Computed values

compound  symmetry  theory  C44 [GPa]  maximum zone-centre phonon frequency ω_max of the modelled cell [1/cm]  VRH Poisson's ratio  longitudinal sound speed in the polycrystalline material [km/s]  polycrystalline transverse sound velocity [km/s]  Debye temperature from elastic constants [K]
Ag4 Pt1  R3̄m  EAM (force field)  29.90  169.4  0.358  3.682  1.733  229.1